* wurtzite AlN (P63mc), S on N's site next to a vacancy of Al, charge +1, spin 3/2, about Cs symmetry, nucleus: Al with 4 N at 1.88 to 1.90 Å, 1.88 Å from the atom with the most spin: PBEsol on HSE06 geometries (remark: the ground state is unsure; the isotropic part lacks core polarization) isotropic ²⁷Al hyperfine coupling a -7.78 MHz, axial ²⁷Al hyperfine coupling b (A∥ = a + 2b) 0.30 MHz
* sapphire (Al2O3), Ca_Al-Si_Al associate, charge +1, spin 1/2, about C1 symmetry, nucleus: Al with 6 O at 1.80 to 2.18 Å, 2.18 Å from the atom with the most spin: DD-PBE0 on HSE06 geometries (remark: the isotropic part lacks core polarization) isotropic ²⁷Al hyperfine coupling a -26.2 MHz, axial ²⁷Al hyperfine coupling b (A∥ = a + 2b) 0.55 MHz